We ran r2SCAN+D3(BJ) on AsP (P3m1) and found that its N(E) within ~0.4 eV of E_F is 0.119 states/eV per atom. When gallium substituting for tin (Ga_Sn) in Ti2Sn (Cmcm) (1 out of 12) is calculated with HSE03, the N(E) within ~0.4 eV of E_F is 0.837 states/eV per atom. We ran HSE06 on As substituting for Sn (5-fold site) in LaNiAuSn2 (Cmme) (1 in 12) and found that its N(E) within ~0.4 eV of E_F is 0.317 states/eV per atom. We ran r²SCAN on Sc7CBr12 (R3) and found that its N(E) within ~0.4 eV of E_F is 0.387 states/eV per atom. We ran HSE06 on LaY3Au4Ge4 (C2/m) and found that its N(E) within ~0.4 eV of E_F is 0.302 states/eV per atom. When a neutral ruthenium-site vacancy (V_Ru) in RuRh3 (Pm-3m) (32-atom supercell) is calculated with HSEsol, the N(E) within ~0.4 eV of E_F is 0.862 states/eV per atom. We ran HISS on hafnium substituting for zirconium (Hf_Zr) in ZrTi2NiSi4 (Pm) (1 out of 4) and found that its N(E) within ~0.4 eV of E_F is 0.358 states/eV per atom. We ran optB88-vdW on AuCu5Sn6 (R-3) and found that its N(E) within ~0.4 eV of E_F is 0.333 states/eV per atom. We ran r²SCAN on a neutral silicon-site vacancy (V_Si) in La2Cu3Si (P6_3/mmc) (36-atom supercell) and found that its N(E) within ~0.4 eV of E_F is 0.449 states/eV per atom. When a neutral ruthenium antisite on the nickel site (Ru_Ni) (next to 11 Ni and 1 Ru) in RuNi8 (I4/mmm) (27-atom supercell) is calculated with PBEsol, the N(E) within ~0.4 eV of E_F is 1.524 states/eV per atom, the DOS spin polarization near E_F is -20.55 % and the maximum spin magnetic moment on a single atom is 0.798 μ_B. When In3Se2S2 (P-1) is calculated with r²SCAN, the N(E) within ~0.4 eV of E_F is 0.191 states/eV per atom. We ran LDA on TaWSi (Pnma) and found that its N(E) within ~0.4 eV of E_F is 0.606 states/eV per atom. We ran r²SCAN on a neutral C interstitial in VCrPd6 (P4/mmm) (32-atom cell) and found that its N(E) within ~0.4 eV of E_F is 0.898 states/eV per atom, its DOS spin polarization near E_F is 54.03 %, its total magnetic moment per cell is 17.82 μ_B and its maximum spin magnetic moment on a single atom is 3.495 μ_B. When a neutral interstitial hydrogen atom (H_i) in Ni8Si (I4/mmm) (27-atom supercell) is calculated with r²SCAN, the N(E) within ~0.4 eV of E_F is 0.919 states/eV per atom, the DOS spin polarization near E_F is -54.85 %, the total magnetic moment per cell is 10.92 μ_B and the maximum spin magnetic moment on a single atom is 0.563 μ_B. We ran optPBE-vdW on a neutral calcium antisite on the platinum site (Ca_Pt) in Ca3Pt2Ga9 (C2/m) (28-atom supercell) and found that its N(E) within ~0.4 eV of E_F is 0.288 states/eV per atom. When niobium substituting for tantalum (Nb_Ta) in Ta3W5 (Im-3m) (1 out of 12) is calculated with r²SCAN, the N(E) within ~0.4 eV of E_F is 0.537 states/eV per atom. When Fe6CoNi (P4/mmm) is calculated with LDA, the N(E) within ~0.4 eV of E_F is 1.126 states/eV per atom, the DOS spin polarization near E_F is -22.85 %, the maximum spin magnetic moment on a single atom is 2.471 μ_B, the magneto-crystalline anisotropy energy per atom (positive values indicate an easy axis) is 0.010 meV atom⁻¹, the MAE density (easy axis if positive) is 0.157 MJ/m³ and the μ_orb of the most magnetic element is 0.052 μ_B. When HfZr2Fe9 (R-3m) is calculated with r²SCAN, the N(E) within ~0.4 eV of E_F is 0.512 states/eV per atom, the DOS spin polarization near E_F is -21.67 % and the maximum spin magnetic moment on a single atom is 2.598 μ_B. We ran PBEsol on a neutral Hf vacancy (site 1 of 4) in Hf4Nb2TiC7 (Imm2) (28-atom cell) and found that its N(E) within ~0.4 eV of E_F is 0.261 states/eV per atom. We ran TM on Nb3W5 (Im-3m) and found that its N(E) within ~0.4 eV of E_F is 0.539 states/eV per atom. When Ta2Ru5Co (P4/mmm) is calculated with mBEEF, the N(E) within ~0.4 eV of E_F is 1.063 states/eV per atom. We ran HISS on a neutral scandium-site vacancy (V_Sc) (next to 8 Ag and 6 Sc) in Mg2Sc3Ag3 (C2/m) (32-atom supercell) and found that its N(E) within ~0.4 eV of E_F is 0.521 states/eV per atom. When niobium substituting for tin (Nb_Sn) in Ti3Sn (Pm-3m) (1 out of 8) is calculated with HSE06, the N(E) within ~0.4 eV of E_F is 0.860 states/eV per atom. We ran r²SCAN on SrAgF4 (I4/mcm) and found that its N(E) within ~0.4 eV of E_F is 0.452 states/eV per atom.